According to r²SCAN, ScMgAu<sub>2</sub> [P4/mmm] has a shortest Sc–Au bond length of 2.88 Å and a shortest Mg–Au bond length of 2.89 Å.